First-principles data

Calculations on Mo1 Se1 Te1 [P3m1] ((0001) in-plane biaxial strain of -1.5%) with PET-OMat-S+D3(BJ) (machine-learned potential) yield a mean atomic volume of 21.4 Å³/atom.
With revPBE+D3(BJ), we obtain for Ge1 N8 Si3 Sn2 [Pm] ((001) in-plane biaxial strain of +2.25%) a harmonic mean of the directional hole effective masses of 1.966 m0.
With GGA-PBE, we obtain for Bi2 Ti1 Zn1 [P3m1] ((0001) in-plane biaxial strain of +1.2%) an out-of-plane strain normal to (0001) of -2.005 %.
Calculations on InAl3N4 [P3m1] (at 6 GPa) with GGA-PBEsol yield a mean atomic volume of 11.3 Å³/atom.